Cs4RhAuC4 (P-3m1) | PBEsol | cell parameter a 5.617 Å | length of lattice vector c 10.44 Å | density ρ 5.119 g/cm^3 | nearest-neighbor distance averaged over all atoms 2.222 Å
TiFe3Co2 (Cmmm), -3% biaxial strain in the (010) plane | PBE (remark: doubtful) | cell parameter a 3.884 Å | b 12.45 Å | length of lattice vector c 2.862 Å | density ρ 7.997 g/cm^3 | nearest-neighbor distance averaged over all atoms 2.413 Å | min. Co–1NN distance 2.413 Å